Formula & Symmetry & System & Theory & Volume [Å3/atom] \\
\hline
tetragonal ordered Al$_{0.5}$In$_{0.5}$O & I4mm & under uniaxial strain of +2% in the [110] direction & DFT (r2SCAN) & 15.2 \\